Calculated properties

Compound & Symmetry & Method & Result \\
\hline
HfCaTl$_2$O$_6$ & R3, no. 146 & DFT-r2SCAN & shortest Hf–O bond length 2.06 Å; shortest Tl–O bond length 2.17 Å; shortest Ca–O bond length 2.30 Å \\
Fe2Ni6Cu & C2/m & DFT-r2SCAN & NN Ni–Ni separation 2.44 Å; shortest Fe–Ni bond length 2.46 Å; shortest Ni–Cu bond length 2.47 Å \\
Sc3Mg3In2 & Pmmm & DFT-r2SCAN & NN Mg–Mg separation 3.07 Å; shortest Sc–In bond length 3.09 Å; shortest Sc–Mg bond length 3.11 Å \\
Zn$_7$CuNi$_4$ & P-1, no. 2 & DFT-r2SCAN & shortest Ni–Zn bond length 2.47 Å; shortest Cu–Zn bond length 2.53 Å \\
MgHfS$_3$O$_{12}$ & R3c, no. 161 & DFT-r2SCAN & shortest S–O bond length 1.44 Å; shortest Mg–O bond length 2.04 Å; shortest Hf–O bond length 2.05 Å \\
Cs2TcI2Br4 & I4/mmm & r2SCAN+rVV10 & shortest Tc–Br bond length 2.53 Å; shortest Tc–I bond length 2.74 Å; shortest Cs–Br bond length 3.83 Å \\
MnHgRbCl$_5$ & C2/c, no. 15 & r2SCAN+U+rVV10 & shortest Mn–Cl bond length 2.36 Å; shortest Hg–Cl bond length 2.50 Å; shortest Rb–Cl bond length 3.20 Å \\
SnIrNi$_4$ & C2/m, no. 12 & DFT-r2SCAN & NN Ni–Ni separation 2.52 Å; shortest Ni–Ir bond length 2.53 Å; shortest Ni–Sn bond length 2.60 Å \\